According to r²SCAN, Sr2Pt4InSn3 (space group P-4m2) has a shortest Pt–Sn distance of 2.63 Å, a shortest Pt–In distance of 2.72 Å and a shortest Sr–Pt distance of 3.49 Å. At the r2SCAN+rVV10 level, Cs3BiPu2Te6 (space group C2/m) shows an E_f of -1.2 eV/atom. At the r²SCAN level, Fe4NiIr (space group P21/m) shows a Fe 3d partial density of states at the Fermi level per eV per Fe atom of 0.52, a Ni 3d partial density of states at the Fermi level per eV per Ni atom of 0.92 and an Ir 5d partial density of states at the Fermi level per eV per Ir atom of 0.57. At the HSE06 level, Cs2CeNp2S6 (space group C2/m) shows a calculated smallest direct band-gap energy Eg,dir of 1.73 eV. At the r²SCAN level, HfZr2As3 (space group Immm) shows a Drude plasma energy ħΩ_p of 5.59 eV, a Fermi velocity vF (rms) of 7.29 ×10⁵ m/s, a product of electrical resistivity ρ and carrier mean free path λ of 11.9 ×10⁻¹⁶ Ω m², a lowest Drude plasma frequency of 4.94 eV, an ωp,max of 6.24 eV and a figure of merit ρλ along the optimal transport axis of 9.86 ×10⁻¹⁶ Ω m². According to r2SCAN+rVV10, C24H32N6NiO12 (space group P-1) has a calculated smallest direct band-gap energy Eg,dir of 2.72 eV. At the r²SCAN level, Li4Er3TmS8 (space group R-3m) shows an electron effective mass m* of 0.50 m₀. At the r²SCAN level, Y3NiIn3Ga2 (space group P-62m) shows a ħω_p (intraband, unscreened) of 2.44 eV, a first (lowest) plasmon energy of 13.31 eV, a Q_LSP (−ε′/ε″) at 633 nm of 0.02, a solar absorptivity of the opaque material of 46 %, a visible light transmittance of a 10 nm film of 24 % and a hyperbolic window width of 0.00 eV. According to r²SCAN, Mg6CuGa2 (space group P-62m) has a volume of 19 A^3/atom. At the r²SCAN level, elpasolite K2NaCuF6 shows an average QTAIM atomic volume of K of 18.5 Å3, an average QTAIM atomic volume of Na of 7.3 Å3, an average QTAIM atomic volume of Cu of 6.9 Å3 and an average QTAIM atomic volume of F of 14.3 Å3. According to r²SCAN, the 121Sb Mössbauer spectrum of Sc6Ge2SbTe3 (space group C2/m) has a Sb isomer shift δ (vs. InSb) of 1.44 mm/s, an antimony nuclear quadrupole coupling e²Qq of -0.51 mm/s, a main component Vzz of the EFG tensor at Sb of 1.17 ×10²¹ V/m² and an EFG asymmetry parameter η at the Sb site of 0.33. At the r²SCAN level, LaYPd4Sn2 (space group R-3m) shows a reflection dip wavelength λ_dip of 470 nm and a reflectance at the local minimum of the reflection spectrum of 32 %.